Calculated properties

the Bethe-Salpeter equation (on r²SCAN's bands, from G0W0's gap) run on Na3TaO4 (space group C2/c), gap: G0W0 finished: calculated first bright exciton energy (based on the G0W0 gap) = 5.80 eV
r²SCAN run on Zr3AsSe3 (space group P3m1) finished: average volume per atom = 23.2 Å3/atom
a learned potential, quasi-harmonic to first order, on a structure that the potential relaxed and DFT didn't run on Nd2Ni3As4 (space group P-4m2) finished: αc (300 K, MLIP) = 6.3 ×10⁻⁶ K⁻¹
linear response in PBEsol run on In5Sb (space group C2/m) finished: electron-phonon coupling parameter λel-ph = 0.92
GGA-PBEsol run on MgPdF6 (space group R-3) finished: mass per unit volume = 4.15 g/cc [lab value: density 4.21 g/cm³ (LiSbF6 type, X-ray)]
r²SCAN, of the electrons alone, at long wavelengths run on CsCuHfS3 (space group Cmcm) finished: linear birefringence = 0.670
PET-OMat, harmonic (on a structure that the potential relaxed and DFT didn't) run on HfVH3 (space group P4/nmm), element: H finished: lowest Γ-point optical phonon frequency from a machine-learned potential (negative if imaginary) = 93 cm-1, ω_max(Γ) (MLIP, no LO-TO splitting) = 1333 cm-1, MLIP-predicted frequency of the softest cell-doubling mode (negative for an unstable mode) = 42 cm-1, wavenumber of the largest imaginary mode from a machine-learned force field (written as negative, 0 if absent) = 0 cm-1, phonon ω_max (MLIP) = 1367 cm-1, average vibrational frequency calculated with a machine-learned force field = 812 cm-1
r²SCAN run on K2Pb2O3 (space group I213) finished: mass per unit volume = 5.96 g/cc, energy above the convex hull of competing phases = -55 meV atom⁻¹, E_coh = 3.69 eV atom⁻¹ [lab value: density 5.98 g/cm³ (cubic)]
r²SCAN with independent particles and G0W0's gap, at long wavelengths run on TiNbSbO6 (space group C2), gap: G0W0, wavelength: 589, thickness: 500 finished: static refractive index in the independent-particle approximation = 2.30, static birefringence Δn (IPA) = 0.078
r²SCAN run on antiperovskite Sr3SnO (space group Pm-3m) finished: bulk modulus B = 49 GPa
r²SCAN, of the electrons alone, at long wavelengths run on Zr2N2Se (space group P63/mmc) finished: RI = 3.060, linear birefringence = 0.095
r²SCAN run on tetragonal perovskite PbTiO3 finished: CBM effective mass = 1.12 mₑ
r²SCAN, for the best-conducting or the mean polarisation run on AgCd2NbF6 (space group R-3) finished: energy of the lowest-lying plasmon mode for the most conducting or the mean polarization = 3.42 eV
r²SCAN run on Ag3Sn (space group Pm-3m) finished: mass per unit volume = 9.73 g/cc, energy above the convex hull of competing phases = 43 meV atom⁻¹, E_coh = 2.92 eV atom⁻¹, DOS(EF) = 0.29 per eV per atom [lab value: Ag3Sn (Cu3Ti type (oP8), Pmmn): density 9.93 g/cm³]
r²SCAN run on YPd2Be3 (space group P6/mmm) finished: heat of formation = -0.50 eV atom⁻¹
r²SCAN run on Na2SrSnSe4 (space group Fmm2) finished: ε_inf = 5.57